We ran PBEsol+SOC on rhombohedral Mn$_{2}$NiMoO$_{6}$ (manganese nickel molybdenum oxide) (R3, rhombohedral) (remark: doubtful) and found that its net magnetic moment is 0.72 μB/atom.

We ran HSE on trirutile Ta$_{2}$VO$_{6}$ (+2% equibiaxial strain in (100)) (remark: not the ground state) and found that its net magnetic moment is 0.33 μB/atom.